crystal; case; theory; remark; areal number density of film Hf to electrode Rh contacts [per nm²]; shortest Hf(film)–Rh(electrode) distance [Å]; mean contact distance between the film's hafnium and the electrode's rhodium atoms [Å]
short-circuited Rh(111)/Hf0.5Zr0.5O2(111)/Rh(111) capacitor with the film in the ferroelectric Pca2_1 phase; 6 cation planes thick, ordered alloy, fcc Rh strained to fit the film, abrupt single-domain model, polarization counted from cubic fluorite, with 1/2 O added and 1/2 H added for each outermost cation at its top interface, polarized away from the top interface, at the interface that the polarization points toward; r2SCAN+rVV10; not checked against measurements; 13.3; 2.91; 3.25